{"compound": "K2AsSe3", "space_group": "C2/m", "system": "(33-1) surface", "method": "r2SCAN+rVV10", "specific surface energy [J/m2]": 0.3}
{"compound": "orthorhombic Co1 Pd1", "space_group": "Cmcm", "system": "(010) surface plane", "method": "r2SCAN", "specific surface energy [J/m2]": 1.6}
{"compound": "tetragonal Co3 Ga1", "space_group": "P4/mmm", "system": "(101) surface plane", "method": "r2SCAN", "specific surface energy [J/m2]": 2.1}
{"compound": "defect stannite zinc gallium selenide", "system": "(102) surface plane", "method": "r2SCAN+rVV10", "specific surface energy [J/m2]": 0.6}
{"compound": "chalcopyrite ZnGeSb2", "system": "(110) surface plane", "method": "r2SCAN+rVV10", "specific surface energy [J/m2]": 0.7}
{"compound": "hexagonal Cu1 Li1 Te1", "space_group": "P6_3mc", "system": "(11-20) surface plane", "method": "r2SCAN+rVV10", "specific surface energy [J/m2]": 0.6}
{"compound": "trigonal C1 Cl2 Rh2", "space_group": "P-3m1", "system": "(10-12) surface plane", "method": "r2SCAN", "remark": "perhaps lowered by a distortion", "specific surface energy [J/m2]": 0.3}
{"compound": "B6O3N4", "space_group": "Fdd2", "system": "(100) surface", "method": "r2SCAN", "remark": "may be polar", "specific surface energy [J/m2]": 4.2}